Computed values

Task: estimate the AM05 result for a neutral nitrogen vacancy (V_{N}) (site 3 of 8) in monoclinic ordered SnSi₁.₅Ge₀.₅N₄ in Pm, No. 6 (28-atom supercell) (remark: doubtful).
Answer: net spin moment of the cell 0.499 μB and largest spin moment on one atom 0.116 μB

Q: What does DFT-PBE give for monoclinic ordered Ta₂Mo₀.₅W₀.₅CN₂ in Cm, No. 8?
A: The volume is 10.7 Å³ per atom.

Q: What does HSE06@PBE give for a 2D sheet of orthorhombic F1 H3 O1 in Pnma, No. 62 (thickness 1 layer)?
A: The electron affinity is 1.42 eV.

Q: What does DFT-PBE give for the (101̄0) trigonal Al6 Cu2 Ru1 surface in P3̄m1, No. 164 (10.6 Å thin film)?
A: The work function is 4.38 eV.

Q: What does DFT-PBE give for a neutral Ge vacancy in MgGeO3 in R32 (40-atom cell)?
A: The net spin moment of the cell is 4 μB and the largest spin moment on one atom is 0.466 μB.

Q: What does vdW-DF-cx give for sulfur-site iodine (I_{S}) in rhombohedral ordered InSe₀.₅S₀.₅ in R3m, No. 160 (on 1 of 7 sublattice sites)?
A: The calculated widest gap near the Fermi level is 0.334 eV and the calculated gap between filled and empty levels is 0.000 eV.

Task: estimate the DFT-PBE result for a neutral N vacancy (site 5 of 8) in Sn3Ge3N8 in Pm (28-atom cell, from the pure elements).
Answer: defect formation energy 1.90 eV

Task: estimate the Stillinger-Weber (force field) result for CdZnTeSe in R3m (remark: doubtful: the cell and its end members may not have kept one structure).
Answer: energy of mixing from CdZnSe2 and CdZnTe2 in the R3m structure -18.70 meV/atom